First-principles data

Q: What does DFT-PBEsol give for a neutral vacant nickel site (VNi) (12-fold site) in Ni6In2C (#123) (supercell size: 36 atoms, reference: pure elements)?
A: The formation energy E_f is 0.77 eV.

Q: What does DFT-PBEsol give for a neutral phosphorus-on-indium antisite defect (PIn) (site 4 of 4) in ordered InP0.625As0.25Sb0.125 (#38) (calculated in a cell of 32 atoms)?
A: The computed gap between the highest occupied and lowest unoccupied levels is 0.000 eV.

Task: estimate the DFT-r2SCAN result for a germanium-on-oxygen substitution (Ge_O) in vanadium(IV) oxide(R) (1-in-16 replacement).
Answer: ΔE_sub 3.38 eV

Q: What does AM05 give for a scandium-on-niobium substitution (ScNb) in L12 NbRu3 (#221) (1-in-8 replacement) (remark: doubtful: it includes the strain energy of another functional's geometry)?
A: The ΔE_sub is 0.52 eV.

Q: What does DFT-PBEsol give for a (10-11) slab of Pt2Sn5 (#166) (7.8 Å thick layer)?
A: The specific surface energy is 0.61 J m⁻².

Task: estimate the MACE-MPA-0 (machine-learned potential) result for H substituting for O in AgBO2 (I-42d) (1 in 16).
Answer: ΔE_sub 2.83 eV

Q: What does DFT-r2SCAN give for a neutral vacant indium site (VIn) (site 1 of 2) in MgTiCu4In2 (#123) (supercell size: 32 atoms, reference: pure elements)?
A: The formation energy E_f is 1.81 eV.

Task: estimate the DFT-r2SCAN result for a (0 1 0) slab of Ni3AgSn3 (#8) (6.1 Å thick layer).
Answer: specific surface energy 1.03 J m⁻²